First-principles data

cubic BAs (No. 216), complex of a missing B atom and a C atom occupying an As lattice site, defect charge -1, point group C3v; RPBE at r2SCAN's lattice (remark: the ground state's spin is unsure; another spin is lower in r2SCAN); C–B separation averaged over 3 neighbours of the defect's carbon atom (64-site supercell, single-k-point sampling) 1.627 Å